DFT results

compound & space group & case & functional & result & lab value \\
\hline
Ni₂Be₆Si & I4₁/amd & - & linear response in r2SCAN & electron-phonon coupling strength 0.14 & - \\
cubic BP & - & carriers: both & PBEsol, with HSE06's band energies & ambipolar electron-hole mobility 1336 cm² V⁻¹ s⁻¹ & - \\
Cr4C3N & Pmm2 & (001) surface, no spin & r2SCAN meta-GGA & specific surface energy 3.21 J/m^2 & - \\
full-Heusler LiPd₂Si & - & - & r2SCAN meta-GGA & net magnetic moment μ 0.00 μB per atom & - \\
PtRhTe₃ & P6₃mc & - & r2SCAN+D3 & calculated energy gap 0.00 eV & - \\
La₂RuN₃ & Immm & - & r2SCAN+rVV10 & highest magnetic moment on any atom 0.96 μ_B; saturation magnetisation μ_0M_s 0.00 T; abs(P(E_F)) 0.00 %; lowest energy among non-FM spin configurations, referenced to FM -79 meV per magnetic atom & - \\
AgZn₃ & R3̄m & - & r2SCAN meta-GGA & density 8.39 g/cm³; decomposition energy (negative if stable) 54 meV per atom; cohesive energy 1.81 eV per atom; DOS at E_F 0.26 per eV per atom & - \\
orthorhombic perovskite BaCeO₃ & Pnma & - & r2SCAN meta-GGA & shear modulus μ 51 GPa; E-modulus 134 GPa & - \\
Y₃Al₅Si & P6̄2m & (112̄1)-oriented surface & DFT (PBEsol) & specific surface energy 1.26 J/m^2 & - \\
LiSb₄Se₄S₄ & F4̄3m & - & r2SCAN+rVV10 & plasma frequency ω_p along a 2.74 eV; plasma frequency along the b axis 2.74 eV; ω_p (E ∥ c) 2.74 eV; ħω_p (largest principal component) 2.74 eV & - \\
Na2In2Bi2Sb5As & P21/m & temperature: 300 & derived from AMSET without the carriers' screening of phonons (r2SCAN's bands fitted to HSE06's, with spin-orbit coupling), and from the phonons' Boltzmann equation (r2SCAN) & n-type zT_max at 600 K with κ_lat extrapolated from 300 K 1.66 & - \\
NaBO₂ & R3̄c & - & r2SCAN meta-GGA & density 1.57 g/cm³; decomposition energy (negative if stable) 98 meV per atom; cohesive energy 5.57 eV per atom & NaBO2 (hexagonal, R-3c): density = 2.464 g/cm³ \\